First-principles data

rhombohedral CoNiSi4 [R-3m] by r2SCAN -> a-axis resistivity at 300 K 6.3 uOhm cm, ρ (I ∥ c) at 300 K 6.6 uOhm cm
sapphire (Al2O3), holes by HSE06 with spin–orbit coupling -> maximum S²σ/τ at 300 K 24 ×10¹⁰ W/(m K² s), maximum S²σ/τ at 600 K 49 ×10¹⁰ W/(m K² s), maximum S²σ/τ at 900 K 63 ×10¹⁰ W/(m K² s)
ZnS [P3m1] by r2SCAN -> S11 + S12 at 0 K 6.28 1/TPa, elastic compliance constant s13 at T = 0 K -1.88 1/TPa, elastic compliance constant s33 at T = 0 K 7.95 1/TPa
orthorhombic Rb2AgCl3 [Pnma] by r2SCAN+rVV10 -> average on-site IFC (Rb) 34 N/m, average on-site IFC (Ag) 45 N/m, average on-site IFC (Cl) 46 N/m
triclinic NiV(BO3)2 [P-1] by r2SCAN+U -> average on-site IFC (Ni) 183 N/m, average on-site IFC (V) 381 N/m, average on-site IFC (B) 583 N/m, average on-site IFC (O) 341 N/m
hexagonal La5Sn3Br [P63/mcm] by r2SCAN -> ω_max 162 cm⁻¹, phonon band center 92 cm⁻¹, equivalent Debye temperature for the first phonon frequency moment 177 K, widest phononic band gap 0 cm⁻¹, ZPE 17.1 meV/atom, c_V(298 K) 0.195 J/(g K)
trigonal RhSeF [P3m1], for T = 300 K by r2SCAN+rVV10 -> frequency below which phonons contribute 50% of κ_L in 100 nm grains 90 cm⁻¹, frequency below which phonons contribute 90% of κ_L in 100 nm grains 141 cm⁻¹
monoclinic PtGeSeS2 [C2/m] by r2SCAN and r2SCAN+rVV10 -> static dielectric constant 8.3